Computed values

We ran HSE on Br6Ca5Sn in C2/m, no. 12 and found that its calculated smallest direct band-gap energy Eg,dir is 1.85 eV.